DFT results

With an estimate of Ce³⁺'s light (r2SCAN+U ΔSCF and a learned potential's force constants, scaled to measurement), we obtain for Sr2LiO2Cl (R-3m, rhombohedral) an estimated energy of Ce³⁺'s 5d-4f emission of 1.42 eV.